Simulation summary

| formula | symmetry | case | observed | functional | remark | result |
|---|---|---|---|---|---|---|
| LiAg2Al | Fm-3m | - | - | PET-MAD-S 1.6 (machine-learned potential) | - | lowest q = 0 optical phonon frequency ν<sub>opt</sub> (minus sign if imaginary) 103.9 cm^-1 |
| MgPdO<sub>2</sub> | Pmna | - | - | DFT (PBE) | - | formation energy -1.51 eV atom⁻¹ |
| cementite-type Co<sub>3</sub>C | - | - | formation enthalpy 4 kcal/mol (298 K) | rSCAN | doubtful: it includes the strain energy of another functional's geometry | formation energy 0.16 eV atom⁻¹ |
| Y<sub>3</sub>GeN<sub>3</sub>O<sub>2</sub> | Fmm2 | -0.75% biaxial strain in the (001) plane | - | r2SCAN meta-GGA | - | V/N 12.5 Å³ per atom |
| orthorhombic LiGeH3O3 | No. 33 | - | - | PBE+D3(BJ) | - | effective mass of electrons 1.03 m_e |
| ScAl<sub>2</sub>BN<sub>4</sub> | Pm | - | - | DFT (PBE) | - | effective mass of electrons 0.49 m_e |
| PtGe | F-43m | - | - | rSCAN | without LO-TO splitting | highest-frequency Γ mode without LO–TO splitting 231 cm^-1 |
| W<sub>3</sub>ReO<sub>12</sub> | P4/mmm | - | - | WC | doubtful: it includes the strain energy of another functional's geometry | formation energy -2.03 eV atom⁻¹ |